Computed values

We ran DFT (PBEsol) on MnRaTeO$_{6}$ (P312) and found that its magnetization M is 0.3 μ_B/atom.
When AuAg8 (I4/mmm) (+1.5% biaxial strain in the (001) plane) is calculated with PET-MAD-S 1.6 (machine-learned potential), the volume is 18 Å^3/atom.
When Pt$_{2}$SnHfS$_{8}$ (P2/m) is calculated with DFT-LDA, the calculated min. direct gap is 1.053 eV.
We ran GLLB-SC on TlPbI2Br (Pmmm) (at 2 GPa) and found that its conduction-band effective mass is 0.57 m₀.
We ran r2SCAN meta-GGA on RhC$_{6}$N$_{6}$H$_{3}$ (P$\bar{3}$1m) (-1.2% equibiaxial strain in (0001)) and found that its ΔE vs. the undeformed cell is 0.208 meV atom⁻¹ and its mean in-plane normal stress in the tension-positive convention is -0.207 GPa.
When a two-dimensional structure of NbSe$_{2}$Cl$_{2}$ is calculated with HSE06 hybrid DFT, the ionization energy is 5.9 eV.
We ran HSE06 hybrid DFT on titanium monoantimonide (P2$_{1}$3) (using the ZrSb cell parameters) and found that its density of states within about 0.2 eV of the Fermi energy is 0.474 states/eV per atom, its Voigt–Reuss–Hill shear modulus is 27.78 GPa, its Hill Young's modulus E$_{H}$ is 70.85 GPa, its c$_{11}$ is 98.05 GPa, its c$_{12}$ is 29.86 GPa and its c$_{44}$ is 24.21 GPa.
We ran PET-OMat-S (machine-learned potential) on Au$_{6}$CoPd (I4/mmm) and found that its formation energy from the elements is 0.0 eV/atom.
We ran Stillinger-Weber (force field) on Cd$_{3}$Hg$_{2}$S$_{4}$Te (R3m) (+1.5% equibiaxial strain in (10$\bar{1}$0)) and found that its ΔE vs. the undeformed cell is 3.875 meV atom⁻¹ and its mean in-plane normal stress in the tension-positive convention is 1.557 GPa.
We ran DFT (PBEsol) on Mn3NP (Cmcm) and found that its volume is 10 Å^3/atom.
When ZnPd$_{2}$RuSc$_{4}$ (R$\bar{3}$m) is calculated with DFT (PBEsol), the volume is 17 Å^3/atom.
When ScB3N4 (Amm2) (Ima2 order) is calculated with OFR2, the volume is 8 Å^3/atom.
When Bi$_{2}$Fe$_{2}$Cs (I4/mmm) is calculated with PET-OMat-S (machine-learned potential), the volume is 27 Å^3/atom.
We ran TM on GePb$_{5}$C$_{5}$Sn (Pmm2) (remark: doubtful: it includes the strain energy of another functional's geometry) and found that its formation energy from the elements is 1.2 eV/atom.
When C3H6N10Te3 (P1) (at 2 GPa) is calculated with rVV10, the volume is 12 Å^3/atom.
We ran DFT (PBEsol) on GaRhV$_{3}$Te$_{8}$ (R3m) and found that its calculated density is 7.241 g/cm^3, its average nearest-neighbour interatomic distance is 2.583 Å, its a-axis lattice constant is 7.576 Å, its unit cell dimension c is 18.63 Å and its average distance from the Rh site to its 6 nearest neighbors is 2.714 Å.
We ran N12 on CrCs$_{4}$GeBr$_{12}$ (R$\bar{3}$m) (uniaxial [0001] strain of -3%) and found that its magnetization M is 0.1 μ_B/atom.
When D019 Co$_{3}$Mo (uniaxial [1$\bar{1}$00] strain of -3%) is calculated with r2SCAN meta-GGA, the magnetization M is 0.4 μ_B/atom.
We ran QSGW on AlScY$_{2}$O$_{6}$ (R$\bar{3}$) and found that its calculated min. direct gap is 7.563 eV and its median ħω of optical transitions is 11.97 eV.
When V$_{2}$ZrSeS$_{5}$ (Cm) is calculated with HSE12, the largest on-site spin moment is 1.250 μ_B.
We ran DFT-LDA on Cs2SiF6 (Fm-3m) and found that its conduction-band effective mass is 0.47 m₀.
We ran rMS-RPBEl on Ni₃SmB₂ (P6/mmm) and found that its density of states within about 0.2 eV of the Fermi energy is 1.167 states/eV per atom, its spin polarization ratio near the Fermi energy is 60.58 % and its largest on-site spin moment is 5.388 μ_B.
When RbIn2TiCl6 (R3) is calculated with PET-OMat-S (machine-learned potential), the c$_{11}$ is 19.26 GPa, the c$_{12}$ is 18.16 GPa, the c$_{13}$ is 10.50 GPa, the c$_{33}$ is 10.80 GPa and the c$_{44}$ is 3.50 GPa.
We ran MACE-MPA-0 (machine-learned potential) on RbCrS2O8 (P-3) and found that its lowest optical phonon frequency at Γ (imaginary shown as negative) is 61.70 1/cm.